Formula, Case, Method, Remark, Result
ZrO2 with an amorphous structure, "reaction Zr-O + NH3 → Zr-NH2 + H-O of one molecule with one Zr-O bond, single 2.02 Å bond picked for low TS energy, attacked Zr 6-fold coordinated by O, leaving O 3-fold coordinated by Zr with its other bonds at 130° and 132° to this one", r²SCAN+rVV10, a learned potential made the glass, calculated zone-centre energy gap of the cell prior to the molecule's arrival 4.16 eV; calculated Γ-point band gap of the supercell in the pre-reaction complex 4.00 eV
carbon-bridged OSG (SiCOH) with bridging CH2:O = 1:3 (model Si32C16O48H32), "reaction Si-O + HCl → Si-Cl + H-O of one molecule with one Si-O bond, scission of one 1.63 Å bond chosen for its low-lying transition state, with 3 O and 1 C around the attacked silicon and 2 Si subtending 130° at the leaving oxygen", PBE0-D3(BJ) on r²SCAN+rVV10 geometries, the glass is a bond-switching model; the attacked bond doesn't fully break, calculated transition-state band gap at Γ 7.02 eV; calculated HOMO–LUMO gap of the product cell at Γ 7.02 eV
Y2Si2O7 with an amorphous structure, "reaction Si-O + H2O → Si-OH + H-O of one molecule with one Si-O bond, local geometry of one site picked for a low-energy final state: 1.7 Å bond from the attacked Si (4 O ligands) to the leaving O (bound to 2 Si and 1 Y, angles to the bond 128° and 139°)", PBE0-D3(BJ) on r²SCAN+rVV10 geometries, a learned potential made the glass; the highest of 3 saddles; the H passes by way of another atom, calculated transition-state band gap at Γ 6.79 eV
non-crystalline SiCN hydrogenated to 39 at.% H (cell formula Si36N22C28H54), "reaction Si-CH3 + CH3OH → Si-OCH3 + CH4 of one molecule with one Si-CH3 bond, a single 1.87 Å bond, picked for its low TS energy, between the attacked Si (bound to 2 N, 2 C) and the leaving C (bound to 3 H, 1 Si, angles to the bond 109°, 110°, 114°)", PBE0-D3(BJ) on r²SCAN+rVV10 geometries, the glass is a bond-switching model, calculated zone-centre energy gap of the cell prior to the molecule's arrival 5.39 eV; calculated Γ-point band gap of the supercell in the pre-reaction complex 5.38 eV; calculated transition-state band gap at Γ 5.40 eV; calculated HOMO–LUMO gap of the product cell at Γ 5.41 eV